Calculated properties

crystal; space group; system; theory; density of states within about 0.4 eV of the Fermi energy [states/eV per atom]
AgZrHf2N; P2/m; As incorporated on the N sublattice (AsN), 1 out of 6; TM; 0.558